Calculated properties

ScAg8 [I4/mmm], (110) surface, 6.1 Å film by HISS → average DOS within approximately ±0.2 eV of the Fermi level 0.357 states/eV per atom